First-principles data

clean Ir(111), surface Ir atom (bonded to H and 9 Ir; level with the adsorbate-free surface's top heavy atom; one of 3 alike) beside the adsorbed product of the step Ru(EtCp)2 → C14H17Ru* + H* (Ru(EtCp)2 dissociates at a C-H bond of an ethyl's CH3), surface coverage 0.98 nm⁻² by PBEsol ΔSCF on r2SCAN+rVV10 geometries (remark: its lab check passed, but had no case like this; the product may have lower forms) -> E_B(Ir 4f7/2) (E_F = 0, calibrated to one experimental line) 60.33 eV, Ir 4f7/2 core-level shift with respect to the substrate line -0.48 eV